DFT results

According to r2SCAN on HSE06 geometries, Tc on In's site in bixbyite In2O3 in Ia-3 (charge +2, spin 1, on the In site with 6 O at a mean 2.19 Å, about C2 symmetry, nucleus: In with 6 O at 2.12 to 2.36 Å, 3.87 Å from the atom with the most spin, mean of 2 alike) has a CQ(¹¹⁵In) of 224 MHz and a local spin population from Voronoi analysis of 0.003 electrons.